Calculated properties

compound, case, functional, remark, ⁷¹Ga quadrupolar coupling constant C_Q [MHz]
low-density a-InGaZnO4 model with ρ = 4.75 g·cm⁻³, "Ga atom (bonded to 4 O at 1.81 to 1.88 Å) (the lower in coupling of 2 such), defect-free, quenched sample 1", LAK on r2SCAN geometries, such values missed their lab check; a learned potential made the glass, -17.6